PBEsol ΔSCF on r²SCAN+rVV10 geometries run on bare AlN(101̄0) surface, surface N atom (bonded to 3 Al, and to Ru of the adsorbate; level with the adsorbate-free surface's top heavy atom; one of 2 alike) beside adsorbed RuCp2 (with a ligand detached from its metal), at a coverage of 1.08/nm² (remark: its lab check passed, but had no case like this; partly dissociated, with a bond stretched by over 18%) finished: ΔEB(N 1s) relative to the substrate line = -0.26 eV
PBEsol ΔSCF on r²SCAN+rVV10 geometries run on hydroxylated (001) face of monoclinic-phase HfO₂ bearing 7.6 bridging OH groups per square nanometer, N atom (bonded to 2 H and N, and to Hf of the surface) of intact adsorbed N2H4, at a coverage of 0.95/nm² (remark: not checked against measurements) finished: N 1s core-electron binding energy shift (ΔCEBE) relative to N bound to 2 H and N in an isolated N₂H₄ molecule = 0.24 eV